With PBEsol on rescaled r²SCAN geometries, we obtain for a free-standing wire, 0.79 nm across and running along [110], of tantalum carbide (TaC) (space group Fm3̄m) (14 atoms per repeat, as Ta7C7, 300 K, current along the wire) (remark: not checked against measurements; functionals differ widely on its moments) a ballistic conductance at -0.2 eV relative to the Fermi level of 3.72 G₀, a ballistic conductance at -0.1 eV relative to the Fermi level of 4.38 G₀, a ballistic conductance at +0.1 eV relative to the Fermi level of 5.46 G₀ and a ballistic conductance at +0.2 eV relative to the Fermi level of 4.57 G₀.
With RPBE on rescaled r²SCAN geometries, we obtain for a free-standing wire, 1.6 nm across and running along [21̄1̄0], of Al3 Ir1 (space group P6₃/mmc) (56 atoms per repeat, as Al42Ir14, 300 K, current along the wire) (remark: not checked against measurements; partly reconstructed from the ideal cut; a slightly lower magnetic state may exist) a ballistic conductance of 7.46 G₀, a ballistic conductance normalised to cross-sectional area of 0.282 ×10¹⁵ S/m², a ratio of ballistic conductance per cross-sectional area to that of the bulk of 1.09 and a fraction of bulk conductivity at the same constant scattering time of 0.690.